Formula & Symmetry & Case & Functional & Result \\
\hline
ScInPI & P4mm, tetragonal & under an applied pressure of 1.5 GPa & rev-vdW-DF2 & lattice constant a 3.656 Å; lattice parameter c 8.429 Å; crystal density 4.682 g/cc; average distance from each atom to its closest neighbor 2.828 Å; min. I–1NN distance 3.190 Å; first-shell I bond distance (max.) 3.190 Å \\
Hf$_{3}$SnO$_{8}$ & P3m1, trigonal & - & LDA & lattice constant a 6.271 Å; lattice parameter c 10.23 Å; crystal density 3.728 g/cc; average distance from each atom to its closest neighbor 1.917 Å; min. Hf–1NN distance 1.913 Å; first-shell Hf bond distance (max.) 1.924 Å \\
Sr3ZrTi2O9 & P4/mmm & - & r2SCAN & lattice constant a 4.011 Å; lattice parameter c 11.94 Å; crystal density 5.133 g/cc; average distance from each atom to its closest neighbor 2.130 Å \\
SnZnO2 & Pm & at 16 GPa & r2SCAN+D3(BJ) & lattice constant a 4.513 Å; b-axis length 3.097 Å; lattice parameter c 10.66 Å; crystal density 7.265 g/cc; average distance from each atom to its closest neighbor 2.017 Å; min. Zn–1NN distance 1.966 Å \\